DFT results

We ran r2SCAN + spin-orbit coupling on K2TiSb2S6 (C2/m) and found that its valence-band spin splitting Δ_v is 0.00 meV, its linear-in-k valence-band spin-splitting parameter is 0.00 eV Å, its spin-orbit-induced spin splitting in the conduction band is 0.00 meV and its SOC-induced spin-splitting parameter α (conduction band) is 0.00 eV Å.
When CaSn2O5 (P-1) is calculated with r2SCAN + spin-orbit coupling, the valence-band spin splitting Δ_v is 0.00 meV, the linear-in-k valence-band spin-splitting parameter is 0.00 eV Å, the spin-orbit-induced spin splitting in the conduction band is 0.00 meV and the SOC-induced spin-splitting parameter α (conduction band) is 0.00 eV Å.
When MgTe₂O₅ (Pbcn) is calculated with r2SCAN + spin-orbit coupling, the valence-band spin splitting Δ_v is 0.00 meV, the linear-in-k valence-band spin-splitting parameter is 0.00 eV Å, the spin-orbit-induced spin splitting in the conduction band is 0.00 meV and the SOC-induced spin-splitting parameter α (conduction band) is 0.00 eV Å.
We ran r2SCAN + spin-orbit coupling on KCuAl2Cl8 (R-3) and found that its valence-band spin splitting Δ_v is 0.00 meV, its linear-in-k valence-band spin-splitting parameter is 0.00 eV Å, its spin-orbit-induced spin splitting in the conduction band is 0.00 meV and its SOC-induced spin-splitting parameter α (conduction band) is 0.00 eV Å.
We ran r2SCAN + spin-orbit coupling on LaCsTeCl₂ (Cmcm) and found that its valence-band spin splitting Δ_v is 0.00 meV, its linear-in-k valence-band spin-splitting parameter is 0.00 eV Å, its spin-orbit-induced spin splitting in the conduction band is 0.00 meV and its SOC-induced spin-splitting parameter α (conduction band) is 0.00 eV Å.
When Ti₂Bi₂O₇ (C2/m) is calculated with r2SCAN + spin-orbit coupling, the valence-band spin splitting Δ_v is 0.00 meV, the linear-in-k valence-band spin-splitting parameter is 0.00 eV Å, the spin-orbit-induced spin splitting in the conduction band is 0.00 meV and the SOC-induced spin-splitting parameter α (conduction band) is 0.00 eV Å.
We ran r2SCAN + spin-orbit coupling on Cr₂AgRb₃O₈ (P-3m1) and found that its valence-band spin splitting Δ_v is 0.00 meV, its linear-in-k valence-band spin-splitting parameter is 0.00 eV Å, its spin-orbit-induced spin splitting in the conduction band is 0.00 meV and its SOC-induced spin-splitting parameter α (conduction band) is 0.00 eV Å.
We ran r2SCAN + spin-orbit coupling on RbLaZnBr6 (P-31c) and found that its valence-band spin splitting Δ_v is 0.00 meV, its linear-in-k valence-band spin-splitting parameter is 0.00 eV Å, its spin-orbit-induced spin splitting in the conduction band is 0.00 meV and its SOC-induced spin-splitting parameter α (conduction band) is 0.00 eV Å.
When TeO₃ (C2/m) is calculated with r2SCAN + spin-orbit coupling, the valence-band spin splitting Δ_v is 0.00 meV, the linear-in-k valence-band spin-splitting parameter is 0.00 eV Å, the spin-orbit-induced spin splitting in the conduction band is 0.00 meV and the SOC-induced spin-splitting parameter α (conduction band) is 0.00 eV Å.
When CClF3 (Cmc21) is calculated with r2SCAN + spin-orbit coupling, the valence-band spin splitting Δ_v is 10 meV and the spin-orbit-induced spin splitting in the conduction band is 0.00 meV.
When spinel MgY₂Te₄ is calculated with r2SCAN + spin-orbit coupling, the valence-band spin splitting Δ_v is 0.00 meV, the linear-in-k valence-band spin-splitting parameter is 0.00 eV Å, the spin-orbit-induced spin splitting in the conduction band is 0.00 meV and the SOC-induced spin-splitting parameter α (conduction band) is 0.00 eV Å.
We ran r2SCAN + spin-orbit coupling on BiLa₃O₄Se₃ (Amm2) and found that its valence-band spin splitting Δ_v is 11 meV, its linear-in-k valence-band spin-splitting parameter is 0.26 eV Å, its spin-orbit-induced spin splitting in the conduction band is 160 meV and its SOC-induced spin-splitting parameter α (conduction band) is 1.0 eV Å.